Al0.75Sc0.25N (wurtzite), La content 16.7% of cation sites, stress-free, single Al28Sc12La8N48 special quasirandom structure, lowest-barrier path found without constraints for polarization reversal in 48 formula units / HSE06 on r2SCAN+rVV10 geometries (remark: not checked against measurements; the path passes a structure below both polar states) / polarization reversal barrier 17.2 meV per formula unit
clean Si(001)-(2×1) surface, band of the Ge-Si stretch of SiH3 bonded to Ge (mixed with the motion of the slab's own bonds; one mode per cell) at the reacting site after the step SiH4(g) → SiH3* + H* (at neighbouring atoms of two dimers in one row (bare Ge and bare Ge)), in-plane cell area of 2.4 nm² / rev-vdW-DF2 (remark: not checked against measurements; the product may have lower forms) / IR intensity per cell from the dynamic dipole normal to the surface 0.0 km/mol
monoclinic hafnium(IV) oxide (P2_1/c, No. 14), O self-interstitial, charge -1, spin 1/2, about C1 symmetry, nucleus: Hf with 8 O at 2.05 to 2.37 Å, 2.35 Å from the atom with the most spin / DD-PBE0 on HSE06 geometries (remark: this charge is never the stable one; the isotropic part lacks core polarization) / isotropic component of the ¹⁷⁷Hf hyperfine tensor -8.11 MHz / ¹⁷⁷Hf anisotropic hyperfine parameter b (A∥ = a + 2b) 0.24 MHz
amorphous SiO2 surface with an OH density of 4.1 nm⁻², reaction O-H* + MoOCl4 → O-MoCl4(OH)*, supercell area 1.45 nm², p_gas = 10 Pa / transition-state theory on rev-vdW-DF2//r2SCAN+rVV10 (remark: this method missed its lab check on sticking probabilities; one patch of a glass that a learned potential made; the slab has a lower form; with estimated vibrations) / decadic logarithm of the rate coefficient in s⁻¹ for reaction out of the adsorbed state at 250 °C 6.6